Simulation summary

Au2MgSnSr (I-4m2); PET-MAD-S 1.6 (machine-learned potential); C44 25.83 GPa; ν_H 0.356; longitudinal acoustic velocity (polycrystalline average) 3.316 km/s; transverse wave speed c_T in a polycrystalline solid 1.566 km/s; Debye characteristic temperature from elastic data 181.7 K
InMgPt (F-43m); DFT-HSE06; C44 20.48 GPa; ν_H 0.386; longitudinal acoustic velocity (polycrystalline average) 3.687 km/s; transverse wave speed c_T in a polycrystalline solid 1.591 km/s; Debye characteristic temperature from elastic data 193.5 K
BiLiOSe (P4/nmm); MACE-MPA-0+D3(BJ) (machine-learned potential); C44 30.16 GPa; ν_H 0.288; longitudinal acoustic velocity (polycrystalline average) 4.003 km/s; transverse wave speed c_T in a polycrystalline solid 2.186 km/s; Debye characteristic temperature from elastic data 280.3 K
BaF6Pt (R-3m); SevenNet-l3i5 (machine-learned potential); C44 18.27 GPa; ν_H 0.320; longitudinal acoustic velocity (polycrystalline average) 3.417 km/s; transverse wave speed c_T in a polycrystalline solid 1.759 km/s; Debye characteristic temperature from elastic data 234.6 K
Y3Sc2Ga2N7 (R-3m); PET-MAD-S 1.6 (machine-learned potential); C44 87.10 GPa; ν_H 0.302; longitudinal acoustic velocity (polycrystalline average) 7.032 km/s; transverse wave speed c_T in a polycrystalline solid 3.748 km/s; Debye characteristic temperature from elastic data 542.4 K
ordered HgSe0.125Te0.875 (P3m1); PET-OMat-S (machine-learned potential); C44 11.02 GPa; ν_H 0.327; longitudinal acoustic velocity (polycrystalline average) 2.569 km/s; transverse wave speed c_T in a polycrystalline solid 1.302 km/s; Debye characteristic temperature from elastic data 131.4 K
AsK3O9Ta2 (P-3m1); MACE-MPA-0 (machine-learned potential); C44 121.1 GPa; ν_H 0.216; longitudinal acoustic velocity (polycrystalline average) 7.138 km/s; transverse wave speed c_T in a polycrystalline solid 4.296 km/s; Debye characteristic temperature from elastic data 613.7 K
Cu8Ge (I4/mmm); SevenNet-0 (machine-learned potential); C44 36.12 GPa; ν_H 0.402; longitudinal acoustic velocity (polycrystalline average) 4.408 km/s; transverse wave speed c_T in a polycrystalline solid 1.781 km/s; Debye characteristic temperature from elastic data 260.2 K
AuBTi (P-3m1); MACE-MPA-0 (machine-learned potential); C44 10.79 GPa; ν_H 0.321; longitudinal acoustic velocity (polycrystalline average) 3.424 km/s; transverse wave speed c_T in a polycrystalline solid 1.757 km/s; Debye characteristic temperature from elastic data 245.3 K
ordered Ge0.4375Sn0.5625 (P3m1); DFT-PBEsol; C44 23.14 GPa; ν_H 0.268; Vickers hardness H_V from an empirical formula 4.188 GPa; longitudinal acoustic velocity (polycrystalline average) 3.963 km/s; transverse wave speed c_T in a polycrystalline solid 2.231 km/s; Debye characteristic temperature from elastic data 239.5 K
Fe2INaO6 (R3); SevenNet-0 (machine-learned potential); C44 26.49 GPa; ν_H 0.303; longitudinal acoustic velocity (polycrystalline average) 4.924 km/s; transverse wave speed c_T in a polycrystalline solid 2.617 km/s; Debye characteristic temperature from elastic data 376.5 K
SrCd2Ag3 (P6/mmm); MACE-MPA-0 (machine-learned potential); C44 22.05 GPa; ν_H 0.296; longitudinal acoustic velocity (polycrystalline average) 3.234 km/s; transverse wave speed c_T in a polycrystalline solid 1.741 km/s; Debye characteristic temperature from elastic data 201.0 K
Ag3Nb4 (P6/mmm); MACE-MPA-0 (machine-learned potential); C44 29.47 GPa; ν_H 0.369; longitudinal acoustic velocity (polycrystalline average) 4.500 km/s; transverse wave speed c_T in a polycrystalline solid 2.052 km/s; Debye characteristic temperature from elastic data 263.6 K
AgAl3Ge2Mg3 (P-62m); PET-MAD-S 1.6 (machine-learned potential); C44 29.39 GPa; ν_H 0.307; longitudinal acoustic velocity (polycrystalline average) 5.134 km/s; transverse wave speed c_T in a polycrystalline solid 2.706 km/s; Debye characteristic temperature from elastic data 342.9 K
CaCdO2 (R-3m); PET-OMAD-S (machine-learned potential); C44 48.85 GPa; ν_H 0.305; longitudinal acoustic velocity (polycrystalline average) 5.801 km/s; transverse wave speed c_T in a polycrystalline solid 3.075 km/s; Debye characteristic temperature from elastic data 433.3 K
ordered CGe0.5Si4.5 (P3m1); GFN1-xTB (tight binding); C44 34.29 GPa; ν_H 0.393; Vickers hardness H_V from an empirical formula 3.236 GPa; longitudinal acoustic velocity (polycrystalline average) 6.854 km/s; transverse wave speed c_T in a polycrystalline solid 2.880 km/s; Debye characteristic temperature from elastic data 365.2 K
ordered GaP0.4Sb0.6 (R3m); PET-MAD-S 1.6 (machine-learned potential); C44 31.96 GPa; ν_H 0.248; Vickers hardness H_V from an empirical formula 5.258 GPa; longitudinal acoustic velocity (polycrystalline average) 4.522 km/s; transverse wave speed c_T in a polycrystalline solid 2.617 km/s; Debye characteristic temperature from elastic data 294.4 K
AuHf2Ru (Fm-3m); optB88-vdW; C44 48.90 GPa; ν_H 0.429
Lu6O12Ta (R-3); MACE-MPA-0 (machine-learned potential); C44 68.62 GPa; highest phonon frequency at q = 0 for the cell used in the calculation 729.5 1/cm; ν_H 0.306; longitudinal acoustic velocity (polycrystalline average) 5.068 km/s; transverse wave speed c_T in a polycrystalline solid 2.680 km/s; Debye characteristic temperature from elastic data 380.6 K
Cu2Ga2MgSr (P-3m1); PET-OMAD-S (machine-learned potential); C44 27.58 GPa; ν_H 0.245; longitudinal acoustic velocity (polycrystalline average) 4.320 km/s; transverse wave speed c_T in a polycrystalline solid 2.511 km/s; Debye characteristic temperature from elastic data 310.1 K
ordered In0.5Ga0.5Bi (P3m1); DFT-PBEsol; C44 13.89 GPa; ν_H 0.327; longitudinal acoustic velocity (polycrystalline average) 2.842 km/s; transverse wave speed c_T in a polycrystalline solid 1.442 km/s; Debye characteristic temperature from elastic data 147.3 K
As2CdHf (R-3m); SevenNet-l3i5 (machine-learned potential); C44 10.76 GPa; ν_H 0.382; longitudinal acoustic velocity (polycrystalline average) 3.333 km/s; transverse wave speed c_T in a polycrystalline solid 1.456 km/s; Debye characteristic temperature from elastic data 174.3 K
CsNa2LaBr6 (R3); PET-OMat-S (machine-learned potential); C44 5.06 GPa; ν_H 0.317; longitudinal acoustic velocity (polycrystalline average) 2.249 km/s; transverse wave speed c_T in a polycrystalline solid 1.163 km/s; Debye characteristic temperature from elastic data 115.2 K
Cu3W2Zn (P4/mmm); PET-OMat-S (machine-learned potential); C44 115.6 GPa; ν_H 0.331; longitudinal acoustic velocity (polycrystalline average) 4.571 km/s; transverse wave speed c_T in a polycrystalline solid 2.299 km/s; Debye characteristic temperature from elastic data 321.4 K